First-principles data

Formula	Space group	Functional	Volume [Å3/atom]
hexagonal Co₂Ni₃Sr	P6/mmm	r2SCAN	15